Q: What does rev-vdW-DF2 give for ottemannite tin sesquisulfide (shear strain of +0.75% between the [010] and [001] directions)?
A: The mean distance to the nearest neighbour is 2.584 Å, the shortest distance from S to its first shell of neighbours is 2.524 Å and the longest distance from S to its first shell of neighbours is 2.795 Å.